Q: What does r²SCAN+rVV10 give for Pb(100)/Sb2Se3(101), coincidence cell 2 (remark: this method failed a lab check: work of separation)?
A: The interfacial work of separation is 0.402 J/m2.

Task: estimate the r²SCAN+rVV10 result for Na2Te(110)/TiO2(101) (I41/amd).
Answer: interfacial work of separation 0.698 J/m2, minimum atom–atom distance between film and substrate 2.22 Å and interface dipole (ID) -0.719 eV

Q: What does r²SCAN+rVV10 give for Pt(100)/Hf3Te2(001)?
A: The interfacial work of separation is 1.58 J/m2, the minimum atom–atom distance between film and substrate is 2.56 Å and the contact potential difference is 1.75 eV.

Q: What does r²SCAN+rVV10 give for Mo3Si(100)/V2AlC(0001)?
A: The interfacial work of separation is 5.16 J/m2, the minimum atom–atom distance between film and substrate is 2.52 Å and the contact potential difference is -0.212 eV.

Task: estimate the r²SCAN+rVV10 result for Fe3Al2Si4(010)/CoSi(110).
Answer: interfacial work of separation 3.22 J/m2, minimum atom–atom distance between film and substrate 2.23 Å and contact potential difference -0.939 eV

Q: What does r²SCAN+rVV10 give for Ni2Ge(001)/tetragonal ZrO2(100) (remark: this method failed a lab check: work of separation)?
A: The interfacial work of separation is 1.59 J/m2.

Task: estimate the r²SCAN+rVV10 result for InGa3N4(010) [wurtzite (11-20)]/P(010).
Answer: interfacial work of separation 0.601 J/m2, minimum atom–atom distance between film and substrate 1.72 Å and interface dipole (ID) -0.127 eV

Experiment gives Cu on ZrO2 a work of adhesion of 0.65 J/m² (liquid metal).
Task: estimate the r²SCAN+rVV10 result for the Cu(111)/baddeleyite-structured ZrO2(−111) interface (remark: this method failed a lab check: a work of adhesion's change between two substrates).
Answer: interfacial work of separation 0.970 J/m2, effective work of adhesion min(W_sep, 2γ_metal) 0.965 J/m2 and θc 119 deg

Q: What does r²SCAN+rVV10 give for NiO(100)/SnSe(010) (Cmcm)?
A: The interfacial work of separation is 0.998 J/m2, the minimum atom–atom distance between film and substrate is 2.67 Å and the interface dipole (ID) is 0.576 eV.

Q: What does r²SCAN+rVV10 give for CsS(101)/MnSe(100)?
A: The interfacial work of separation is 0.438 J/m2, the minimum atom–atom distance between film and substrate is 2.77 Å and the interface dipole (ID) is -3.07 eV.

Q: What does r²SCAN+rVV10 give for R-3m RbHoO2(10-11) on I-42d MgGeP2(110)?
A: The interfacial work of separation is 1.15 J/m2, the minimum atom–atom distance between film and substrate is 1.90 Å and the interface dipole (ID) is -4.49 eV.

Task: estimate the r²SCAN+rVV10 result for LaCu2(10-11)/BAs(110) (remark: this method failed a lab check: work of separation).
Answer: interfacial work of separation 2.04 J/m2

Q: What does r²SCAN+rVV10 give for MgAg(110)/Ti5Si3(10-10)?
A: The interfacial work of separation is 2.67 J/m2, the minimum atom–atom distance between film and substrate is 2.53 Å and the contact potential difference is 0.517 eV.

Task: estimate the r²SCAN+rVV10 result for F-43m ZnS(110) on I4/mmm Tb2O2Te(101).
Answer: interfacial work of separation 0.713 J/m2, minimum atom–atom distance between film and substrate 2.00 Å and interface dipole (ID) 2.14 eV

Q: What does r²SCAN+rVV10 give for CaAl4O7(100)/monoclinic Al2O3(100)?
A: The interfacial work of separation is 0.793 J/m2, the minimum atom–atom distance between film and substrate is 1.90 Å and the interface dipole (ID) is -0.906 eV.

Q: What does r²SCAN+rVV10 give for Al(111)/Mo3Ga(100), coincidence cell 3?
A: The interfacial work of separation is 4.08 J/m2, the minimum atom–atom distance between film and substrate is 2.58 Å and the contact potential difference is -0.0777 eV.

Q: What does r²SCAN+rVV10 give for F-43m BeTe(100) on Cmc21 Ca3Ti2O7(100)?
A: The interfacial work of separation is 1.73 J/m2, the minimum atom–atom distance between film and substrate is 1.50 Å and the interface dipole (ID) is 3.83 eV.

Q: What does r²SCAN+rVV10 give for the In(101)/LaInO3(100) interface (remark: this method failed a lab check: a work of adhesion's change between two substrates)?
A: The interfacial work of separation is 1.00 J/m2, the effective work of adhesion min(W_sep, 2γ_metal) is 0.998 J/m2 and the θc is 21.3 deg.

Task: estimate the r²SCAN+rVV10 result for Nb(100)/tetragonal ZrO2(001) (remark: this method failed a lab check: work of separation).
Answer: interfacial work of separation 2.35 J/m2

Q: What does r²SCAN+rVV10 give for Ag(100)/Ba5Sb4(100) (remark: this method failed a lab check: work of separation)?
A: The interfacial work of separation is 1.42 J/m2.

Q: What does r²SCAN+rVV10 give for ZrSiSe(001)/SrO(100) (remark: this method failed a lab check: work of separation)?
A: The interfacial work of separation is 0.496 J/m2.

Task: estimate the r²SCAN+rVV10 result for cubic PbTiO3(100)/TlBiS2(01-12).
Answer: interfacial work of separation 0.864 J/m2, minimum atom–atom distance between film and substrate 2.47 Å and interface dipole (ID) -0.538 eV

Q: What does r²SCAN+rVV10 give for Fm-3m Cu(111) on Pnnm CaBr2(010), fit 2 (remark: this method failed a lab check: work of separation)?
A: The interfacial work of separation is 0.526 J/m2.

Q: What does r²SCAN+rVV10 give for Sr2Nb5O9(001)/CuAl(001)?
A: The interfacial work of separation is 1.76 J/m2, the minimum atom–atom distance between film and substrate is 2.05 Å and the contact potential difference is -1.87 eV.

Q: What does r²SCAN+rVV10 give for Cu3TaSe4(110)/WSe2(0001)?
A: The interfacial work of separation is 0.335 J/m2, the minimum atom–atom distance between film and substrate is 2.37 Å and the interface dipole (ID) is 0.513 eV.

Task: estimate the r²SCAN+rVV10 result for I4/mcm W5Si3(101) on P-31m Ta2N(10-10).
Answer: interfacial work of separation 5.15 J/m2, minimum atom–atom distance between film and substrate 2.10 Å and contact potential difference 0.126 eV

Q: What does r²SCAN+rVV10 give for Al(100)/cubic TaN(100), coincidence cell 2?
A: The interfacial work of separation is 1.91 J/m2, the minimum atom–atom distance between film and substrate is 1.98 Å and the contact potential difference is 1.15 eV.

Q: What does r²SCAN+rVV10 give for R-3m NaLuS2(0001) on P-6m2 InSe(0001)?
A: The interfacial work of separation is 0.291 J/m2, the minimum atom–atom distance between film and substrate is 3.19 Å and the interface dipole (ID) is -0.804 eV.

Q: What does r²SCAN+rVV10 give for Fm-3m Ir2P(111) on P63/mmc Co(0001)?
A: The interfacial work of separation is 3.69 J/m2, the minimum atom–atom distance between film and substrate is 2.36 Å and the contact potential difference is -0.106 eV.

Task: estimate the r²SCAN+rVV10 result for In5Cl9(10-11)/HfGeO4(112).
Answer: interfacial work of separation 0.713 J/m2, minimum atom–atom distance between film and substrate 2.08 Å and interface dipole (ID) -0.432 eV

Q: What does r²SCAN+rVV10 give for I4/mmm MoSi2(101) on C2/m BaBiO3(010) (remark: this method failed a lab check: work of separation)?
A: The interfacial work of separation is 2.48 J/m2.

Q: What does r²SCAN+rVV10 give for MgAu(100)/Au(100)?
A: The interfacial work of separation is 2.59 J/m2, the minimum atom–atom distance between film and substrate is 2.62 Å and the contact potential difference is -1.74 eV.